Calculated properties

MoNiP [P-62m, no. 189] by PW91 → D(E) averaged from about 0.4 eV below to about 0.4 eV above E_F 0.660 states/eV per atom
Ga2AlAsSb2(1 0 0) [Imm2, no. 44], film thickness 6.4 Å by PBEsol+D3(BJ) (remark: doubtful: it includes the strain energy of another functional's geometry) → γ_surf 0.9 J m⁻²
TaMoN2 [P-3m1, no. 164], neutral vacancy on the N sublattice (VN) (site 2 of 2), 32-atom cell, chemical potentials of the pure elements by PET-OMat-S (machine-learned potential) → formation enthalpy 2.3 eV
KBe2BO3F2 [R32], H substituting for F, 1 in 8 by PBEsol → lattice parameter a 4.431 Å, unit cell dimension c 18.71 Å, d_avg (doped site to nearest atom) 1.454 Å, per-atom volume change ΔV/V_0 -0.551 %
K4Zn3CdO6 [P1] by HSE06 (remark: doubtful: it includes the strain energy of another functional's geometry) → energy relative to the composition-weighted average of K2Cd2O3 and K2Zn2O3 in their P21/c forms 3.006 meV atom⁻¹
rocksalt caesium chloride(0 0 1) [Fm-3m, no. 225], film thickness 6.9 Å by HSE06@PBE → electron affinity 0.9 eV
wurtzite lithium fluoride, O atom occupying a F lattice site (OF), 1 of 18 replaced by r2SCAN → M_tot per cell 1 μ_B, maximum site-projected spin moment 0.725 μ_B
Al2NP [R3m] by PET-OMat-S+D3(BJ) (machine-learned potential) (remark: without LO-TO splitting) → highest Γ-point phonon frequency 650 cm⁻¹
BiSb2AsSeTe5 [Cm, no. 8] by r2SCAN+D3(BJ) → mean atomic volume 31 Å³/atom
In2AlSb3(11-20) [P3m1, no. 156], film thickness 4.5 Å by PBE0@PBE → computed minimum direct energy gap 2.543 eV
Nb, (110) film, about 12 Å thick, with Ta for the outermost Nb by PBEsol → vacuum work function 4.8 eV
GaSe (gallium monoselenide), neutral vacancy on the Ga sublattice (VGa) in a sheet, supercell of 32 atoms by r2SCAN (remark: doubtful) → vacuum work function 5.8 eV
Co2NiSi6 [Immm], (100) surface, 5.7 Å film by BLYP → vacuum work function 4.4 eV
TaNbAsP [Imm2] by SevenNet-0 (machine-learned potential) → G_VRH 60.49 GPa, Young's modulus (Voigt–Reuss–Hill average) 162.2 GPa, isotropic Poisson ratio (VRH) 0.340, v_L (polycrystal) 5.202 km s⁻¹, v_t (polycrystal) 2.559 km s⁻¹, θ_D from the mean sound velocity 332.3 K
Ti3Hf2C2N3 [R3m], neutral Ti vacancy (site 3 of 3), 40-atom cell, from the pure elements by LDA (remark: doubtful: it includes the strain energy of another functional's geometry) → formation enthalpy 6.9 eV
Cd5S2SeTe2 [Cm, no. 8], neutral Li interstitial (Li_i), supercell of 30 atoms by AM05 (remark: doubtful) → M_tot per cell 0.341 μ_B, maximum site-projected spin moment 0.018 μ_B